Calculations on Co1 Ge1 N2 (space group Pna2_1) with r2SCAN yield a largest local moment of 2.26 Bohr magnetons, a magnetisation μ0M of 0.00 T and an energy change from FM to the most stable non-FM ordering of -113 meV per magnetic atom. Calculations on Cl1 Cu6 Ir1 O8 (space group Fm-3m) with r2SCAN yield a largest local moment of 0.57 Bohr magnetons, a magnetisation μ0M of 0.00 T and an energy change from FM to the most stable non-FM ordering of -80 meV per magnetic atom. Calculations on LiMg2MnO4 (lithium magnesium manganese oxide) (space group Imma) with r²SCAN+U yield a largest local moment of 3.72 Bohr magnetons, a magnetisation μ0M of 0.65 T, a magnitude of the spin polarisation of the Fermi-level density of states of 100 % and an energy change from FM to the most stable non-FM ordering of 31 meV per magnetic atom. Calculations on Rb2LiGdBr6 (space group Fm-3m) with PBE yield a largest local moment of 6.89 Bohr magnetons, a magnetisation μ0M of 0.24 T and an energy change from FM to the most stable non-FM ordering of 0.0 meV per magnetic atom. Calculations on Mn2Be3Ge (manganese beryllium germanide) (space group P6_3/mmc) with r2SCAN yield a largest local moment of 3.09 Bohr magnetons, a magnetisation μ0M of 0.00 T, a magnitude of the spin polarisation of the Fermi-level density of states of 0.0 % and an energy change from FM to the most stable non-FM ordering of -5 meV per magnetic atom. With r²SCAN+rVV10, we obtain for K3CoO4 (potassium cobalt oxide) (space group I-42m) a largest local moment of 2.25 Bohr magnetons, a magnetisation μ0M of 0.00 T and an energy change from FM to the most stable non-FM ordering of -2 meV per magnetic atom. Calculations on C2 N1 V4 (space group Pnma) with r2SCAN (remark: the magnetic order is undecided) yield a largest local moment of 0.59 Bohr magnetons, a magnetisation μ0M of 0.04 T and a magnitude of the spin polarisation of the Fermi-level density of states of 1 %. Calculations on MnO (manganese oxide) (space group Pmmn) with r²SCAN+U yield a largest local moment of 4.26 Bohr magnetons, a magnetisation μ0M of 0.00 T and an energy change from FM to the most stable non-FM ordering of -62 meV per magnetic atom. Measurements on MnO (phase not stated) find an ordered moment of 4.58 μB (for Mn, type-II antiferromagnetic phase). Calculations on ThCr2Si2-type KNi2Se2 (space group I4/mmm) with r2SCAN yield a largest local moment of 0.96 Bohr magnetons, a magnetisation μ0M of 0.27 T, a magnitude of the spin polarisation of the Fermi-level density of states of 32 % and an energy change from FM to the most stable non-FM ordering of 6 meV per magnetic atom. With r²SCAN+U, we obtain for As1 Mo1 O9 Si2 (space group Pc) (remark: the magnetic order is undecided) a largest local moment of 0.42 Bohr magnetons, a magnetisation μ0M of 0.00 T and an energy change from FM to the most stable non-FM ordering of -1 meV per magnetic atom. With r2SCAN, we obtain for Gd8 H2 N4 O5 (space group R-3m) a largest local moment of 6.89 Bohr magnetons, a magnetisation μ0M of 0.00 T and an energy change from FM to the most stable non-FM ordering of -2 meV per magnetic atom. With r2SCAN, we obtain for Ba2CrRuO6 (barium chromium ruthenium oxide) (space group P6_3mc) a largest local moment of 1.86 Bohr magnetons and a magnetisation μ0M of 0.35 T. With r2SCAN, we obtain for La2Mn2FeGe5 (lanthanum manganese iron germanide) (space group P4mm) a largest local moment of 3.88 Bohr magnetons and a magnitude of the spin polarisation of the Fermi-level density of states of 17 %. Calculations on RbNiAuF6 (rubidium nickel gold fluoride) (space group I-4) with r²SCAN+U yield a largest local moment of 1.66 Bohr magnetons, a magnetisation μ0M of 0.00 T and an energy change from FM to the most stable non-FM ordering of -10.3 meV per magnetic atom. Calculations on B2 VRu (space group Pm-3m) with PBE yield a largest local moment of 0.57 Bohr magnetons, a magnetisation μ0M of 0.25 T, a magnitude of the spin polarisation of the Fermi-level density of states of 48 % and an energy change from FM to the most stable non-FM ordering of 5 meV per magnetic atom. Calculations on intermetallic Mn3In (space group P6_3/mmc) with r2SCAN yield a largest local moment of 3.96 Bohr magnetons, a magnetisation μ0M of 0.69 T, a magnitude of the spin polarisation of the Fermi-level density of states of 17 % and an energy change from FM to the most stable non-FM ordering of -65 meV per magnetic atom. As measured, Mn3In (gamma-brass (D8_2) type, I-43m) has a saturation moment per atom of 0.038 μB (77 K).